Simulation summary

According to r²SCAN on HSE06 geometries, the N<sub>O</sub>–N<sub>O</sub> complex in HfSiO<sub>4</sub> (hafnium silicate) (space group I4<sub>1</sub>/amd) (charge +1, spin 1/2, about C1 symmetry, nucleus: Hf with 6 O at 2.04 to 2.40 Å and 2 N at 2.14 to 2.25 Å, 2.14 Å from the atom with the most spin) (remark: a lower, rearranged state exists) has a net spin on the atom (in its Voronoi cell) of 0.006 electrons.
According to HSE06, the Si<sub>Hf</sub>–Al<sub>Hf</sub> complex in HfZrO<sub>4</sub> (HZO) (space group Pc) (polar orthorhombic phase, Hf and Zr in alternate (001) planes, charge 0, spin 1/2, about C1 symmetry, nucleus: Si with 4 O at 1.67 to 1.70 Å, part of the defect, 2.86 Å from the atom with the most spin) (remark: a lower, rearranged state exists) has a net spin on the atom (in its Voronoi cell) of -0.001 electrons and a net p spin on the atom (in its PAW sphere) of -0.001 electrons.
According to r²SCAN on HSE06 geometries, Al on Y's site next to a vacancy of O in cubic Y2O3 (space group Ia-3) (charge +1, spin 1/2, on the Y site with 6 O at a mean 2.28 Å, about C1 symmetry, nucleus: Y with 5 O at 2.20 to 2.39 Å, 4.04 Å from the atom with the most spin) has a net spin on the atom (in its Voronoi cell) of 0.192 electrons.
According to HSE06, a Mn<sub>Si</sub> center in Si<sub>2</sub>N<sub>2</sub>O (disilicon dinitride oxide) (space group Cmc2<sub>1</sub>) (charge -1, spin 2, about C1 symmetry, nucleus: Si with 1 O at 1.64 Å and 3 N at 1.68 to 1.74 Å, 3.0 Å from the atom with the most spin) has a net spin on the atom (in its Voronoi cell) of 0.009 electrons, a net s spin on the atom (in its PAW sphere) of 0.002 electrons, a net p spin on the atom (in its PAW sphere) of 0.003 electrons and a net d spin on the atom (in its PAW sphere) of 0.002 electrons.
At the HSE06 level, the Ti<sub>Si</sub>–P<sub>Si</sub> complex in β-silicon nitride (charge -2, spin 1/2, about C1 symmetry, nucleus: P with 3 N at 1.66 to 1.77 Å, part of the defect, 3.25 Å from the atom with the most spin) shows a net spin on the atom (in its Voronoi cell) of 0.009 electrons, a net s spin on the atom (in its PAW sphere) of 0.002 electrons and a net p spin on the atom (in its PAW sphere) of 0.008 electrons.
At the DD-PBE0 on HSE06 geometries level, Ga on P's site in zinc-blende InP (space group F-43m) (charge +3, spin 1/2, about Cs symmetry, nucleus: P with 4 In at 2.56 to 2.59 Å, 3.21 Å from the atom with the most spin, mean of 2 alike) (remark: this charge is never the stable one) shows a net spin on the atom (in its Voronoi cell) of 0.083 electrons.
According to PBEsol on HSE06 geometries, the O<sub>i</sub>–S<sub>Ge</sub> complex in diamond-cubic germanium (space group Fd-3m) (at the measured lattice, charge +1, spin 1/2, about C1 symmetry, nucleus: Ge with 4 Ge at 2.44 to 2.45 Å, 6.08 Å from the atom with the most spin) has a net spin on the atom (in its Voronoi cell) of 0.020 electrons.
According to HSE06, a Fe<sub>Ti</sub> center in rutile (titanium dioxide) (charge -1, spin 5/2, about D2h symmetry, nucleus: Ti with 6 O at 1.90 to 2.05 Å, 3.51 Å from the atom with the most spin, mean of 4 alike) has a net spin on the atom (in its Voronoi cell) of 0.011 electrons, a net s spin on the atom (in its PAW sphere) of 0.001 electrons, a net p spin on the atom (in its PAW sphere) of 0.001 electrons and a net d spin on the atom (in its PAW sphere) of 0.011 electrons.
According to DD-PBE0 on HSE06 geometries, N on O's site next to a vacancy of La in hexagonal La2O3 (space group P-3m1) (charge -3, spin 1/2, on the O site with 6 La at a mean 2.73 Å, about C1 symmetry, nucleus: La with 6 O at 2.28 to 2.84 Å and 1 N at 2.73 Å, 2.73 Å from the atom with the most spin, mean of 2 alike) has a net spin on the atom (in its Voronoi cell) of -0.002 electrons.
At the DD-PBE0 on HSE06 geometries level, Pd on Zr's site in monoclinic ZrO2 (space group P21/c) (charge +2, spin 1, about C1 symmetry, nucleus: Pd with 6 O at 1.94 to 2.10 Å, part of the defect, 1.99 Å from the atom with the most spin) (remark: a lower, rearranged state exists) shows a net spin on the atom (in its Voronoi cell) of 0.073 electrons.
According to HSE06, the N<sub>i</sub>–Nb<sub>Hf</sub> complex in monoclinic hafnium oxide (space group P2<sub>1</sub>/c) (charge +1, spin 1/2, about C1 symmetry, nucleus: Nb with 7 O at 1.98 to 2.29 Å and 1 N at 2.09 Å, part of the defect, 2.09 Å from the atom with the most spin) (remark: this charge is never the stable one) has a net spin on the atom (in its Voronoi cell) of -0.025 electrons, a net s spin on the atom (in its PAW sphere) of -0.001 electrons, a net p spin on the atom (in its PAW sphere) of -0.001 electrons and a net d spin on the atom (in its PAW sphere) of -0.027 electrons.
At the HSE06 level, the Sb<sub>Si</sub>–Au<sub>Si</sub> complex in diamond cubic silicon (charge -1, spin 1/2, about Cs symmetry, nucleus: Si with 4 Si at 2.34 to 2.36 Å, 5.82 Å from the atom with the most spin, mean of 2 alike) shows a net spin on the atom (in its Voronoi cell) of 0.014 electrons, a net s spin on the atom (in its PAW sphere) of 0.001 electrons and a net p spin on the atom (in its PAW sphere) of 0.005 electrons.